Computed values

According to r²SCAN-D4//PBE0-D3(BJ), the gas-phase reaction Al(N(CH3)2)2Cl → Al(N(CH3)2)2 + Cl (remark: not checked against measurements) has a ΔH_298K of reaction of 498.0 kJ mol⁻¹.
According to ωB97M-V//PBE0-D3(BJ), the gas-phase reaction Al(NMe2)3 + HF → AlF(NMe2)2 + HNMe2 (remark: not checked against measurements) has a ΔH_298K for the reaction of -100.9 kJ mol⁻¹, a ΔG_rxn at 298 K and 1 bar of -114 kJ mol⁻¹, a ΔG_rxn at 500 K and 1 bar of -123 kJ mol⁻¹ and a ΔG_rxn at 700 K and 1 bar of -132 kJ mol⁻¹.